Computed values

Formula; Symmetry; Functional; Density [g/cc]; Mean distance to the closest neighbouring atom [Å]; Unit cell dimension a [Å]; Average Ta-site bond length (2 nearest neighbors) [Å]
cubic Ta3InC; #221; PBEsol; 13.93; 2.331; 4.306; 2.153